With HSE06 (partly with r2SCAN force constants) + T-matrix and Boltzmann transport, we obtain for Al on C's site in 4H-SiC (space group P63mc) (4H polytype, hexagonal (h) C site, charge +3, 2 unpaired electrons, Al relaxed off the site, like an interstitial beside a vacancy, no free-carrier scattering, averaged over directions) (remark: the same calculation in r2SCAN missed its lab check on dopants that give free carriers; the defect's scattering is probably a little low; leaves out scattering by the defect's spin or reorientation; from a small supercell, whose images affect the defect strongly) a lattice thermal conductivity κL (300 K, 1e17 defects/cm³) of 468 W/(m K), a lattice thermal conductivity (LTC) with 1 × 10^18 defects/cm^3 at T = 300 K of 440 W/(m K), a κph (T = 300 K, n_def = 1 × 10¹⁹ cm⁻³) of 328 W/(m K) and a κ_latt(300 K) at a defect concentration of 1×10²⁰ cm⁻³ of 166 W/(m K).